First-principles data

CSe in P2_13 by r²SCAN+D3(BJ) (remark: doubtful: two programs disagree under rev-vdW-DF2) → volume 29.3 Å³ per atom